Calculated properties

PBEsol run on tetragonal ordered ZnS₀.₅Se₀.₅ (space group P-4m2), +2.4% equibiaxial strain in (110) finished: computed band gap = 1.18 eV
LAK run on L10 MnGa (space group P4/mmm), +1% equibiaxial strain in (001) finished: computed band gap = 0.00 eV
PBE0 run on orthorhombic MgScYO₄ (space group Aem2), under 6 GPa finished: computed band gap = 6.08 eV
r²SCAN run on PdSn (space group Pnma) finished: computed band gap = 0.00 eV [expt.: band gap 0 eV (B31, a metal, no gap)]
WC run on beta-Ga₂O₃ finished: computed band gap = 1.99 eV [expt.: band gap 4.9 eV (monoclinic)]
HSE06 run on tetragonal In₂AlAs₃ (space group I-4m2) finished: computed band gap = 0.88 eV
HSE06@PBE run on AlF3 (space group Pm-3m), -1.5% uniaxial strain along [001] finished: computed band gap = 10.04 eV [expt.: unstrained AlF3 (R-3c): band gap 11.0 eV (approximate value)]
GW (G₀W₀@PBE) run on PbAl2HfO6 (space group Imm2) finished: computed band gap = 4.79 eV